Computed values

SiSn (P63mc), +1% biaxial strain in the (0001) plane, other dimensions held by LDA (remark: without LO-TO splitting) → ω_max(Γ) 343 1/cm
rhombohedral Al2InSc2N5 (R-3m) by MACE-MPA-0 (machine-learned potential) (remark: without LO-TO splitting) → ω_max(Γ) 659 1/cm
rhombohedral MoSTe (R3m) by optB88-vdW (remark: without LO-TO splitting) → ω_max(Γ) 394 1/cm
orthorhombic GeSiO4 (Cmmm), +2% biaxial strain in the (001) plane by PBEsol (remark: without LO-TO splitting) → ω_max(Γ) 835 1/cm
WSSe, 2D slab, +2% biaxial strain in its plane by GFN1-xTB (tight binding) (remark: without LO-TO splitting) → ω_max(Γ) 412 1/cm
orthorhombic Si2CGe (Pmm2) by PET-OMAD-S (machine-learned potential) (remark: without LO-TO splitting) → ω_max(Γ) 634 1/cm
tetragonal TiZr2HfSe8 (P-42m) by MACE-MPA-0 (machine-learned potential) (remark: without LO-TO splitting) → ω_max(Γ) 242 1/cm
LaGd3O6 (P3m1) by MACE-MPA-0 (machine-learned potential) (remark: without LO-TO splitting) → ω_max(Γ) 520 1/cm